formula  symmetry  method  remark  mixing energy relative to RbKCd₂P₂ and RbKCd₂As₂ in the P3̄m1 structure [meV per atom]
Rb3K3Cd6AsP5  P31m  CAM-B3LYP  doubtful: it includes the strain energy of another functional's geometry  1.078